* Sr2Ag3In (Cm): r2SCAN magnetization M 0.00 μB per atom
* Bi₁₆HfO₁₉(SO₃)₇ (#1): HSE06 magnetization M 0.00 μB per atom
* (111) Pd₅Si₂ surface (#15): r2SCAN work function φ 4.48 eV
* Ba₂NiWO₆ (barium nickel tungstate) (#225), (111)-oriented surface: r2SCAN+U (remark: with the H2O and NH3 split) E_ads(H₂O) − E_ads(NH₃) on a metal or metalloid ion -0.80 eV
* (001) CaPd₅Te surface (#123): RPBE adsorption energy of atomic hydrogen at the GGA-RPBE level -0.57 eV, adsorption energy of atomic sulfur at the GGA-RPBE level -1.242 eV, ΔE_H* − ΔE_S* (RPBE) 0.67 eV
* Fe₃Pt₄Al (#123): r2SCAN bulk modulus B 214 GPa
* ordered MgTe₀.₇₅S₀.₂₅ (#25), Na_{Mg} center: r2SCAN+rVV10, against HSE06's band edges acceptor level above the VBM 0.71 eV, depth ΔE of the deepest defect level from the closer of Ec and Ev 0.71 eV
* ScPtAl₂ (#63): r2SCAN bulk modulus B 124 GPa
* Sb₂O₂Te (#139): r2SCAN+rVV10 average volume per atom 18.4 Å3/atom
* (201) Y₄Se₃S₂ surface (#12): PBEsol surface formation energy 0.51 J m⁻²
* (010) LaNiSn₂ surface (#63): r2SCAN (remark: on (010), next to La) r²SCAN barrier height Eb for dissociative chemisorption of gaseous H₂ 0.223 eV, kinetic barrier to dissociation of surface-bound H₂ with the r2SCAN meta-GGA 0.39 eV, r²SCAN transition state energy for dissociative chemisorption of H₂ 0.22 eV
* filled skutterudite Co₄SnSb₁₂: r2SCAN magnetization M 0.00 μB per atom